Calculated properties

## Ti-Ni compound TiNi₅ in Cmmm
r2SCAN results
density of states within about 0.2 eV of the Fermi level: 1.028 states/eV per atom

## CeAg₃As₂ (cerium silver arsenide) in P-3m1, cell parameters taken from CeAg₃Sb₂
r2SCAN+SOC results
density of states within about 0.2 eV of the Fermi level: 1.150 states/eV per atom
largest spin moment on one atom: 0.964 μB
largest orbital moment on one atom, in size: 0.375 μB

## Ag-Zn compound Ag₃Zn in Fm-3m, cell parameters taken from Li₃Zn
rMGGAC results
density of states within about 0.2 eV of the Fermi level: 0.267 states/eV per atom
mean Fermi velocity: 13.84 10⁵ m/s

## Zr-Mn-In compound Zr₂Mn₃In in R-3m, at 5 GPa
optB88-vdW results
density of states within about 0.2 eV of the Fermi level: 1.099 states/eV per atom

## Ta₃WS₆ (tantalum tungsten sulfide) in R3, uniaxial strain ε = +2.4% along [11-20]
MS-PBEl results
density of states within about 0.2 eV of the Fermi level: 0.495 states/eV per atom

## Fe-Co-In compound Fe₄CoIn₂ in R-3m
SCAN+rVV10 results
density of states within about 0.2 eV of the Fermi level: 0.581 states/eV per atom
spin polarisation near the Fermi level: -38.55 %
largest spin moment on one atom: 2.682 μB

## TaRh2Al in P4/mmm, -3% uniaxial strain along [110], other dimensions held
PBEsol results
density of states within about 0.2 eV of the Fermi level: 0.476 states/eV per atom
mean Fermi velocity: 6.258 10⁵ m/s
energy relative to the unstrained cell: 15.07 meV/atom
uniaxial stress, positive in tension: -11.73 GPa

## Ti₂CoPd₂Si₄ (titanium cobalt palladium silicide) in P-3m1
LDA results
density of states within about 0.2 eV of the Fermi level: 0.574 states/eV per atom

## AlGa₂N₂Sb in Imm2
rMS-RPBEl results
density of states within about 0.2 eV of the Fermi level: 0.197 states/eV per atom

## Pt₂SnS₂Se₄ in P3m1
OFR2 results
density of states within about 0.2 eV of the Fermi level: 0.095 states/eV per atom

## Ag-Cu-In compound Ag₂CuIn in P3m1, at 16 GPa
SCAN results
remark: doubtful
density of states within about 0.2 eV of the Fermi level: 0.227 states/eV per atom
mean Fermi velocity: 11.36 10⁵ m/s

## TiMnTe8 in P422
HSE06 results
density of states within about 0.2 eV of the Fermi level: 0.287 states/eV per atom
largest spin moment on one atom: 4.330 μB

## α-Cr₂Ti, at 8 GPa
optB88-vdW results
density of states within about 0.2 eV of the Fermi level: 0.563 states/eV per atom

## hexagonal ditantalum nitride in P-31m, (0001) biaxial strain, ε∥ = +1.5%, ε⊥ = 0
v2-sregTM results
density of states within about 0.2 eV of the Fermi level: 0.352 states/eV per atom

## Ta-V compound Ta₃V₄ in I4/mmm
MVS results
density of states within about 0.2 eV of the Fermi level: 1.431 states/eV per atom

## Sc₅Sb (scandium antimonide) in Cmmm, at 2 GPa
LDA results
density of states within about 0.2 eV of the Fermi level: 1.639 states/eV per atom